r2SCAN shifted to the HSE06 gap gives Gd2BiAuO6 (space group P-1) a refractive index at 589 nm (at 36° from a) of 2.27, a refractive index at 589 nm (at 40° from c) of 2.50 and a refractive index at 589 nm (at 32° from b) of 2.92.
r2SCAN shifted to the HSE06 gap predicts that RaHfF6 (space group R-3m) has a refractive index at 589 nm (across c) of 1.53 and a refractive index at 589 nm (along c) of 1.56.
r2SCAN+U shifted to the HSE06 gap gives K2TlUCl6 (space group C2/m) a refractive index at 589 nm (at 20° from a) of 1.74, a refractive index at 589 nm (along b) of 1.75 and a refractive index at 589 nm (at 14° from c) of 1.76.
r2SCAN+rVV10 shifted to the HSE06 gap gives Sr3SnH2 (space group Cmcm) a refractive index at 589 nm (along a) of 2.52, a refractive index at 589 nm (along b) of 3.14 and a refractive index at 589 nm (along c) of 2.59.
r2SCAN+U shifted to the HSE06 gap gives CrF3 (space group Pnma) a refractive index at 589 nm (along a) of 1.60, a refractive index at 589 nm (along b) of 1.60 and a refractive index at 589 nm (along c) of 1.59. As measured, CrF3 (R-3c) has a refractive index of 1.568 (at 589 nm, in the basal plane) and a refractive index of 1.582 (at 589 nm, along c).
r2SCAN shifted to the HSE06 gap gives K3Ca2PuO6 (space group C2/m) a refractive index at 589 nm (perpendicular to the ab plane) of 1.80, a refractive index at 589 nm (at 9° from b) of 1.86 and a refractive index at 589 nm (at 10° from a) of 1.87.
r2SCAN+rVV10 shifted to the HSE06 gap predicts that Zn3SbBr3 (space group Pm) has a refractive index at 589 nm (at 30° from c) of 2.36, a refractive index at 589 nm (at 26° from a) of 2.39 and a refractive index at 589 nm (along b) of 2.44.
r2SCAN shifted to the HSE06 gap predicts that W2O3(PO4)2 (space group Pnma) has a refractive index at 589 nm (along a) of 1.96, a refractive index at 589 nm (along b) of 1.93 and a refractive index at 589 nm (along c) of 1.99.
r2SCAN+rVV10 shifted to the HSE06 gap gives HfI4 (space group C2/c) a refractive index at 589 nm (nearly perpendicular to the ab plane) of 2.42, a refractive index at 589 nm (along b) of 2.50 and a refractive index at 589 nm (at 9° from a) of 2.51.
r2SCAN+rVV10 shifted to the HSE06 gap gives RbLiCdS2 (space group C2/m) a refractive index at 589 nm (at 31° from c) of 2.04, a refractive index at 589 nm (at 40° from a) of 2.13 and a refractive index at 589 nm (along b) of 2.15.
r2SCAN shifted to the HSE06 gap with spin–orbit coupling gives Bi2Te7Cl8 (space group P-1) a refractive index at 589 nm (at 13° from c) of 2.77, a refractive index at 589 nm (at 23° from a) of 3.53 and a refractive index at 589 nm (at 21° from b) of 3.81.
r2SCAN shifted to the HSE06 gap gives PbPt(PO4)2 (space group C2/m) a refractive index at 589 nm (at 24° from a) of 1.98, a refractive index at 589 nm (along b) of 2.02 and a refractive index at 589 nm (at 20° from c) of 2.11.